Calculated properties

Formula & Symmetry & System & Method & Remark & Electron affinity (EA) [eV] & measured \\
\hline
orthorhombic ZnGeN$_{2}$ & - & (110) surface plane, terminated by ZnN over Zn, from the bulk band edges & r²SCAN & - & 4.30 & - \\
Sr3Ta2O8 & C2/c & (110) surface, ending in SrO2 over O, from the bulk band edges & r²SCAN & - & 0.41 & - \\
MgZn7O8 & Cm & (001) surface, ending in MgZnO2 over Zn2O2, from the bulk band edges & r²SCAN & - & 4.08 & - \\
orthorhombic ordered CdTe$_{0.25}$Se$_{0.75}$ & No. 25 & (010) surface plane, terminated by CdSe over CdTe, from the bulk band edges & HSE06 & - & 4.56 & - \\
La8Cu3O16 & P1 & (010) surface, ending in O over LaO, from the bulk band edges & r²SCAN & - & 3.39 & - \\
tetragonal double perovskite Sr2CdWO6 & I4/m & (112) surface, ending in 2 O over O, from the bulk band edges & r²SCAN & - & 2.85 & - \\
tetragonal RbNaS & No. 129 & (001) surface plane, terminated by Rb over S, from the bulk band edges & HSE06 & - & -0.06 & - \\
LaY2ScSe6 & R3 & (01-12) surface, ending in Se over Se and Y, from the bulk band edges & HSE06 & - & 3.22 & - \\
monoclinic PrY$_{3}$S$_{6}$ & No. 11 & (100) surface plane, terminated by S over Y and S, from the bulk band edges & r²SCAN & 4f levels left out & 4.04 & - \\
orthorhombic LuTiO$_{3}$ & No. 62 & (100) surface plane, terminated by 2 O over Lu, from the bulk band edges & r2SCAN+U & - & 2.26 & - \\
WZ InP & - & (21$\bar{3}$0) surface plane, terminated by InP over InP, from the bulk band edges & HSE06 & - & 4.02 & InP (cubic, F-43m): electron affinity 4.4 eV \\
Tl3NbSe4 & I-43m & (110) surface, ending in half a plane of Tl over Se, from the bulk band edges & HSE06 & - & 2.90 & - \\
In$_{2}$Te$_{5}$(I) & - & (001) surface plane, terminated by Te over Te and In, from the bulk band edges & HSE06 & - & 3.95 & - \\
tetragonal BaZrO$_{3}$ & No. 140 & (001) surface plane, terminated by BaO over ZrO$_{2}$, from the bulk band edges & r²SCAN & - & 0.23 & - \\
La3GaO6 & Cmc21 & (010) surface, ending in 2 O over O, from the bulk band edges & r²SCAN & - & 1.24 & - \\
β-MgMoO$_{4}$ & - & (010) surface plane, terminated by 2 O (out of 6 O) over Mg, a half layer of Mo, 4 O (out of 6 O) and Mg$_{2}$Mo$_{2}$O$_{4}$, from the bulk band edges & HSE06 & - & 2.91 & - \\
monoclinic HfO$_{2}$ & - & (10$\bar{1}$) surface plane, terminated by O over Hf, from the bulk band edges & r²SCAN & - & 2.26 & HfO2 (phase not stated): electron affinity 2.7 eV \\
trigonal Ca$_{2}$MgO$_{3}$ & No. 164 & (10$\bar{1}$1) surface plane, terminated by a half layer of Ca over O and Mg, from the bulk band edges & r²SCAN & - & -0.82 & - \\
monoclinic AgCuIn$_{2}$Te$_{2}$Se$_{2}$ & No. 5 & (110) surface plane, terminated by Ag over Se, from the bulk band edges & r2SCAN+rVV10 & - & 4.84 & - \\
orthorhombic Ag$_{2}$Zr(SeO$_{3}$)$_{2}$F$_{2}$ & No. 64 & (021) surface plane, terminated by a half layer of Ag$_{2}$Se$_{4}$ over O, from the bulk band edges & r²SCAN & - & 3.32 & - \\
marcasite LiO$_{2}$ & No. 58 & (101) surface plane, terminated by O over Li, from the bulk band edges & r²SCAN & - & 4.48 & - \\
monoclinic Y$_{2}$AlCrO$_{6}$ & No. 14 & (10$\bar{1}$) surface plane, terminated by 2 O over O, from the bulk band edges & r2SCAN+U & - & 1.83 & - \\
Cu2MgSiTeSe3 & Cm & (110) surface, ending in half a plane of Mg over Te, from the bulk band edges & HSE06 & - & 3.93 & - \\
wurtzite MgTe & P63mc & (10-10) surface, ending in MgTe over MgTe, from the bulk band edges & r2SCAN+rVV10 & - & 3.05 & - \\